Calculated properties

Q: What does LDA give for the (100) facet of ZrMn₂P₂ [I4/mmm] (thickness t = 7.6 Å) (remark: doubtful)?
A: The density of states within about 0.2 eV of the Fermi level is 1.123 states/eV per atom.

Task: estimate the WC result for the (001) facet of θ-CuGa₂ [P4/mmm] (thickness t = 17.3 Å).
Answer: density of states within about 0.2 eV of the Fermi level 0.382 states/eV per atom